Simulation summary

When a surface Hf atom (bonded to 5 O and F, and to Cl of the adsorbate; 3.4 Å below the adsorbate-free surface's top heavy atom) beside intact adsorbed TaCl5 on amorphous HfO2 with 6.7 F per nm² (coverage 0.84 per nm²) is calculated with r2SCAN+rVV10 (remark: one small patch, and a learned potential made the glass; the surface is metastable, as it has a lower form), the minimum bond distance r_min(Hf–O) is 1.96 angstrom, the largest bond length d(Hf–O) is 2.39 angstrom, the Hf-F bond distance is 2.21 angstrom and the interatomic distance of the Hf-Cl bond (substrate to adsorbate) is 2.74 angstrom.
We ran GGA-PBEsol on the band of the skeletal bend at CH bonded to two C (the 3rd highest in wavenumber of 3 such; one mode per cell) at the reacting site after the step N-H* + SiPh(OMe)3 → N-SiPh(OMe)2* + MeOH on β-Si3N4(0001) surface terminated with 6.0 NH2 and 6.0 NH per nm² (1.5 nm² supercell) (remark: not checked against measurements; the product may have lower forms; less sure, as it couples to atoms that were held; rough, from few k-points) and found that its per-cell infrared absorption intensity summed over x and y in the surface plane is 0.1 km/mol.